DFT results

CuZn$_2$P$_2$O$_8$ [P$\bar{1}$], -2.4% biaxial strain in the (100) plane / r²SCAN / V/N 10.7 Å³ per atom
Ruddlesden-Popper Sr2TiO4 [I4/mmm], +1.5% uniaxial strain along [110] / PET-OMat-S (machine-learned potential) / total energy per atom referenced to zero strain 1.781 meV per atom / applied uniaxial stress (σ > 0 for tension) 2.707 GPa
MnTiF6 [R-3] / TASK / calculated E$_{gap}$ 2.32 eV
FeCo6Ge [P-6m2] / LDA / frequency of the lowest Γ-point optical mode (negative values denote imaginary frequencies) 127.7 1/cm
SrHgIn$_3$ [I4mm] / HSE / V/N 28.2 Å³ per atom
Ag$_5$CoSn$_2$ [R3m] / HSE / calculated E$_{gap}$ 0.00 eV
Zr$_4$PtCu [I422] / LDA (VWN) / mean density of states in a window of roughly ±0.2 eV centred on E$_F$ 1.127 states/eV per atom
Au$_2$CdSiSe$_3$Te [Cm] / HSE / mean bond length between the Au site and its 4 nearest neighbours 2.689 Å
C$_{30}$H$_{15}$IN$_9$ [P1], at 3 GPa / r2SCAN+D3(BJ) (remark: doubtful: the cell isn't fully relaxed) / maximum local spin moment 0.084 Bohr magnetons
Mg$_3$Sc$_2$Co$_2$ [C2/m] / GGA-PBEsol / V/N 18.1 Å³ per atom
C2H4N2O2 [P21/c] / HSE06+D3 / electron band mass 1.26 mₑ
NaCrS$_2$ [P$\bar{3}$m1] / r²SCAN / theoretical density 3.211 g/cm³ / mean nearest-neighbour distance 2.538 Å / lattice constant a 3.560 Å / cell parameter along the c axis 6.552 Å / mean bond length between the Cr site and its 6 nearest neighbours 2.435 Å; vs experimental value: NaCrS2 (caswellsilverite, R-3m): density = 3.3 g/cm³ (calculated from cell, X-ray)